- Eu3BrCl5 in P3m1: r2SCAN+rVV10 E<sub>f</sub> -2.72 eV/atom